DFT results

CH3C(CH)CHC(CH3)CH2O* + O* → CH3C(C)CHC(CH3)CH2O* + OH* step on the (0001) surface of Ru / rev-vdW-DF2 / C-H bond length in the transition state (breaking bond): 1.49 Å / d(H–O) at the transition state for the incipient bond: 1.29 Å / TS imaginary mode frequency with a frozen slab (absolute value): 1601 cm-1 / net adsorbate charge at the transition state from Bader analysis: -1.74 e / ZPVE correction to the forward barrier height: -0.13 eV